Formula, Symmetry, Functional, G [GPa], Young modulus [GPa], experimental value
strontium vanadium oxide Sr2V5O9, P4/mmm, DFT (r2SCAN), 114, 285, -
barium mercury antimonide Ba2HgSb2, Ibam, DFT (r2SCAN), 16, 41, -
Fe3NS2, Cmc2_1, DFT (r2SCAN), 29, 78, -
potassium osmium niobium oxide K8Os3Nb5O24, Pm-3m, DFT (r2SCAN), 125, 312, -
Hf3Mn4Ni9, P-3m1, DFT (r2SCAN), 75, 190, -
strontium technetium oxide Sr4Tc5O15, P4/m, DFT (r2SCAN), 91, 236, -
dry ice (CO2), -, r2SCAN+rVV10, 6, 16, "Young's modulus 13.12 GPa (solid, 80 K)"
gray As, -, r2SCAN+rVV10, 28, 70, Young's modulus 75.8 GPa